Calculated properties

Task: estimate the DFT-r2SCAN result for the (001) surface of CrMnAl (I4mm) (ending in Cr over Mn and, on the other side, ending in Al over Mn).
Answer: avg. surface energy γ_s 1.78 J/m^2 and average tensile surface stress (τ_11 + τ_22)/2 2.5 N/m

Task: estimate the r2SCAN+rVV10 result for Ni₅SiS₂ (I4/mmm).
Answer: energy cost of exfoliation per unit area (ΔE_exf) 30.2 meV/Å^2, exfoliation energy per atom 46 meV/atom, Fermi-level DOS of the isolated layer 0.40 per eV per atom, work function of the layer 5.31 eV and layer thickness d (between outermost atomic centres) 6.06 Å

Task: estimate the DFT-r2SCAN result for Al at infinite dilution in filled beta-Mn-type Mo₃Pd₂N (remark: it replaces Pd; with a chemical potential of -0.17 eV for the replaced atom).
Answer: enthalpy of dissolution of the solute from its elemental form -1.62 eV

Task: estimate the DFT-HSE06 result for the C–O complex (C_{N}–O_{N}) in beta-Si₃N₄ (remark: shallow levels aren't counted).
Answer: highest stable charge state 2 e